Simulation summary

With PET-MAD-S 1.6 (machine-learned potential), we obtain for TaMoSi₂ (space group R-3m) a Hill shear modulus of 62.14 GPa, a Young's modulus E in the Hill approximation of 165.1 GPa, an elastic stiffness c11 of 235.8 GPa, an elastic stiffness c12 of 106.8 GPa, an elastic stiffness c13 of 136.6 GPa and an elastic stiffness c33 of 211.7 GPa.

Calculations on Ag₃Ge (space group P6₃/mmc) with r²SCAN+rVV10 (remark: doubtful: it includes the strain energy of another functional's geometry) yield an enthalpy of formation of 0.12 eV/atom.

Calculations on Mg (elemental magnesium) (space group I4/mmm) with WC yield a DOS near EF (about ±0.2 eV) of 0.421 states/eV per atom, a ⟨vF⟩ of 10.72 10⁵ m/s, an elastic stiffness c11 of 27.65 GPa, an elastic stiffness c12 of 40.72 GPa, an elastic stiffness c13 of 34.76 GPa and an elastic stiffness c33 of 51.55 GPa.

Calculations on ZrMnGe (space group P-62m) (constrained to the TaMnGe lattice) with r²SCAN yield a net magnetization of 0.81 μB/atom.